First-principles data

a-HfO<sub>2</sub> with an OH site density of 6.7 sites/nm², reaction O-H* + Hf(NMe2)4 → O-Hf(NMe2)3* + HNMe2 (Hf(NMe2)4 = tetrakis(dimethylamido)hafnium) at a full inhibitor layer of chlorotrimethylsilane (bound by SiMe3Cl + H* → SiC3H9* + HCl; 2.5 per nm²), less one molecule per cell,, 1.19 nm² surface unit cell / r²SCAN+rVV10 (remark: not checked against measurements; from a constrained structure, not a true saddle; one patch of a glass that a learned potential made) / E<sub>TS</sub> − E(separated reactants) -1.21 eV / ΔE‡ shift of the TS level by the inhibitor (inhibited − uninhibited, best site on each) 0.85 eV
a-Al<sub>2</sub>O<sub>3</sub> with an OH site density of 7.2 sites/nm², reaction [CHO2]* + MoO2Cl2 → Cl* + [CHO2]MoO2Cl* at a full inhibitor layer of HCOOH (bound by HCOOH + OH* → CHO2* + H2O; 4.5 per nm²), less one molecule per cell,, 1.11 nm² surface unit cell / optB88-vdW//r²SCAN+rVV10 (remark: not checked against measurements; one patch of a glass that a learned potential made; other bonds change too; the slab has a lower form) / E<sub>TS</sub> − E(separated reactants) 0.00 eV / activation barrier from the adsorbed state 0.94 eV / reaction energy before product desorption, relative to the separated reactants -0.46 eV
a-SiO<sub>2</sub> with an OH site density of 4.1 sites/nm², reaction O-H* + RuCpEt(CO)2 → O-RuEt(CO)2* + CpH (RuCpEt(CO)2 = dicarbonyl(cyclopentadienyl)(ethyl)ruthenium) at a full inhibitor layer of (dimethylamino)trimethylsilane (bound by SiMe3(NMe2) + H* → SiC3H9* + C2H7N; 2.8 per nm²), 1.45 nm² surface unit cell / ωB97M-V//r²SCAN+rVV10 (remark: not checked against measurements; a higher saddle may lie on the way; an unconfirmed saddle; one patch of a glass that a learned potential made; the slab has a lower form) / E<sub>TS</sub> − E(separated reactants) 2.51 eV / activation barrier from the adsorbed state 3.22 eV / ΔE‡ shift of the TS level by the inhibitor (inhibited − uninhibited, best site on each) 1.92 eV
a-Ta<sub>2</sub>O<sub>5</sub> with an OH site density of 4.7 sites/nm², reaction O-H* + Ru(EtCp)2 → O-Ru(EtCp)* + EtCpH (Ru(EtCp)2 = bis(ethylcyclopentadienyl)ruthenium) at a full inhibitor layer of (dimethylamino)trimethylsilane (bound by SiMe3(NMe2) + H* → SiC3H9* + C2H7N; 3.9 per nm²), less one molecule per cell,, 1.27 nm² surface unit cell / optB88-vdW//r²SCAN+rVV10 (remark: not checked against measurements; one patch of a glass that a learned potential made; the slab has a lower form) / E<sub>TS</sub> − E(separated reactants) 1.48 eV / ΔE‡ shift of the TS level by the inhibitor (inhibited − uninhibited, best site on each) 1.64 eV / reaction energy before product desorption, relative to the separated reactants 0.81 eV / reaction energy from the separated reactants to the separated products 1.76 eV
sp²-bonded amorphous phase of BN, reaction B-N + NH3 → B-NH2 + H-N of one molecule with one B-N bond, attack on the B of an BN3 unit at one 1.48 Å bond chosen for a low saddle point, leaving N shared by 3 B at 102° and 143° to that bond / PBE0-D3(BJ) on r²SCAN+rVV10 geometries (remark: barely checked against measurements; the glass is a bond-switching model; probably about 0.2 eV too low, to judge by coupled cluster on molecules; the highest of 2 saddles) / energy of the transition state with respect to the separated reactants (free molecule and glass) -1.14 eV / activation barrier ΔE‡ referenced to the molecule's most stable precursor state at the bond 0.25 eV
ScF<sub>3</sub>(100) surface at its five-coordinated site, ligand transfer F* + BCl3 → Cl* + BFCl2, which hands Cl to a top Sc atom (originally bonded to 5 F), surface unit cell of 1.62 nm² / rev-vdW-DF2//r²SCAN+rVV10 (remark: r2SCAN+rVV10 missed its lab check on barriers; a higher saddle may lie on the way; a lower path may exist; the saddle covers only a later part of the step) / transition-state energy vs. reactants at infinite separation -0.69 eV
clean (110) facet of W, reaction HfCp(NMe2)3 → Hf(C5H5)(NMe2)2* + NMe2* (HfCp(NMe2)3 = (cyclopentadienyl)tris(dimethylamido)hafnium) at a full inhibitor layer of octylphosphonic acid (bound by OctPO3H2 → PC8H18O3* + ½ H2; 5.4 per nm²), less one molecule per cell,, 1.48 nm² surface unit cell / rev-vdW-DF2//r²SCAN+rVV10 (remark: not checked against measurements; a surface atom is drawn up, over an unknown barrier; from a constrained structure, not a true saddle; the inhibitors move aside, over an unknown barrier; the reference layer relaxed to a lower form) / E<sub>TS</sub> − E(separated reactants) 8.95 eV / activation barrier from the adsorbed state 9.57 eV / ΔE‡ shift of the TS level by the inhibitor (inhibited − uninhibited, best site on each) 11.33 eV
amorphous Si<sub>36</sub>N<sub>22</sub>C<sub>28</sub>H<sub>54</sub> (SiCN:H, [H] = 39 at.%), reaction Si-H + HBr → Si-Br + H2 of one molecule with one Si-H bond, attack at Si bearing 1 H and 3 N, leaving H attached to 1 Si, one 1.47 Å bond chosen as representative / r²SCAN+rVV10 (remark: barely checked against measurements; the glass is a bond-switching model; probably about 0.2 eV too low, to judge by coupled cluster on molecules) / energy of the transition state with respect to the separated reactants (free molecule and glass) 0.90 eV / activation barrier ΔE‡ referenced to the molecule's most stable precursor state at the bond 1.43 eV
clean (0001) facet of Ru, reaction HfCp(NMe2)3 → C11H22HfN3* + H* (by C-H scission; HfCp(NMe2)3 = (cyclopentadienyl)tris(dimethylamido)hafnium) at a full inhibitor layer of bis(dimethylamino)dimethylsilane (bound by SiMe2(NMe2)2 → SiC6H17N2* + ½ H2; 1.9 per nm²), less one molecule per cell,, 1.57 nm² surface unit cell / optB88-vdW//r²SCAN+rVV10 (remark: not checked against measurements) / E<sub>TS</sub> − E(separated reactants) -1.08 eV / activation barrier from the adsorbed state 0.48 eV / ΔE‡ shift of the TS level by the inhibitor (inhibited − uninhibited, best site on each) 1.10 eV / reaction energy before product desorption, relative to the separated reactants -1.87 eV
native copper oxide modeled as Cu<sub>2</sub>O(100) with 5.6 bridging OH nm⁻², reaction HfCl4 → HfCl3* + Cl* at a full inhibitor layer of butylphosphonic acid (bound by BuPO3H2 + OH* → PC4H10O3* + H2O; 5.6 per nm²), 1.43 nm² surface unit cell / r²SCAN+rVV10 (remark: not checked against measurements; a surface atom is drawn up, over an unknown barrier; from a constrained structure, not a true saddle) / E<sub>TS</sub> − E(separated reactants) 5.58 eV / activation barrier from the adsorbed state 5.90 eV / ΔE‡ shift of the TS level by the inhibitor (inhibited − uninhibited, best site on each) 6.81 eV
bare Cu(111), reaction HfCl4 → HfCl3* + Cl* at a full inhibitor layer of acetylacetone (enol) (bound by Hacac → C5H7O2* + ½ H2; 2.7 per nm²), 1.48 nm² cell / r²SCAN+rVV10 (remark: not checked against measurements; the inhibitors move aside, over an unknown barrier) / E<sub>TS</sub> − E(separated reactants) -1.98 eV / activation barrier from the adsorbed state 0.17 eV / ΔE‡ shift of the TS level by the inhibitor (inhibited − uninhibited, best site on each) -0.87 eV / reaction energy before product desorption, relative to the separated reactants -2.76 eV
glassy GeO<sub>2</sub>, reaction Ge-O + H2 → Ge-H + H-O of one molecule with one Ge-O bond, one typical bond, r = 1.76 Å, θ(Ge–O–Ge) = 126°, nearest neighbors of attacked Ge: 4 O, of leaving O: 2 Ge / r²SCAN on r²SCAN+rVV10 geometries (remark: barely checked against measurements; a learned potential made the glass; probably about 0.2 eV too low, to judge by coupled cluster on molecules; reducing the cations instead may be far more favourable) / energy of the transition state with respect to the separated reactants (free molecule and glass) 2.11 eV / activation barrier ΔE‡ referenced to the molecule's most stable precursor state at the bond 2.10 eV